Simulation summary

At the r2SCAN level, I at a vacancy trap on the Al sublattice of AlTiN2 in I4_1/amd (I next to 6 N and 1 Ti, one Ti atom moved from its own site to a site of Al) shows a d_min(I-N) of 2.05 Å, a d_min(I-Ti) of 2.53 Å and an I–vacancy distance (vacancy on the nearest ideal Ti site) of 0.51 Å.